First-principles data

DFT (PBEsol) predicts that S substituting for Co at the coincidence interface of Si-terminated CoSi2(111) with Ti(0001) (one solute atom per 0.86 nm², matched at 7:12 surface cells, rotated by 10.9°, Ti strained by -2.2% and -2.2%) (remark: not checked against measurements; an idealized interface, with no sites tried inside the Ti; the partner has distorted; a lower, rearranged form isn't counted; may depend strongly on the coverage; the interface was relaxed in a higher electronic state) has a segregation energy from a substitutional site in bulk CoSi2 (negative if bound) (most stable site) of -0.12 eV.

DFT (PBEsol) gives Al on an interfacial Si site (coincidence interface, Si-terminated CoSi₂(111) / N-terminated WC-type TaN(0001)) (areal solute density 1/0.86 nm⁻², commensurate 7:12 surface cells, θ = 10.9°, ε(TaN) = -2.2%, -2.2%) (remark: not checked against measurements; an idealized interface, with no sites tried inside the TaN; a lower structure may exist; the clean interface may be only metastable) a segregation energy from a substitutional site in bulk CoSi2 (negative if bound) (most stable site) of -0.81 eV.

rev-vdW-DF2 gives substitutional Al at a Si site of the coincidence interface joining Si-terminated CoSi₂(111) to two graphene layers (1 solute per 1.10 nm², 3:7 surface-cell coincidence, twist 10.9°, graphene strain 0.1% and 0.1%) (remark: not checked against measurements; an idealized interface, with no sites tried inside the graphene) a segregation energy from a substitutional site in bulk CoSi2 (negative if bound) (most stable site) of -0.03 eV.

RPBE gives Cu substituting for Co at the coincidence interface of Si-terminated CoSi2(111) with N-terminated wurtzite AlN(000-1) (areal solute density 1/1.10 nm⁻², commensurate 9:13 surface cells, θ = 13.9°, ε(AlN) = 0.7%, 0.7%) (remark: not checked against measurements; an idealized interface, with no sites tried inside the AlN) a segregation energy from a substitutional site in bulk CoSi2 (negative if bound) (most stable site) of -0.75 eV.

r2SCAN meta-GGA predicts that S substituting for Co at the Σ9 (221)[1-10] symmetric tilt grain boundary in fluorite CoSi₂ (solute on the Co site 1.4 Å away from the interface plane, boundary area of 1.27 nm² per solute atom) (remark: not checked against measurements) has a segregation energy from a substitutional site in bulk CoSi2 (negative if bound) of 0.39 eV.